Task: estimate the DFT-LDA result for Zn2SSe (P-4m2).
Answer: volume 20.2 Å³ per atom

Q: What does rigid-ion Morse (force field) give for Li2BaTiO4 (I-42m)?
A: The volume is 13.4 Å³ per atom.

Q: What does DFT (PBEsol) give for Sr4SiGeO8 (F222)?
A: The volume is 15.4 Å³ per atom.

Q: What does MACE-MPA-0 (machine-learned potential) give for Na2MgZrSe4 (P2/m) (-0.5% biaxial strain in the (010) plane)?
A: The volume is 23.5 Å³ per atom.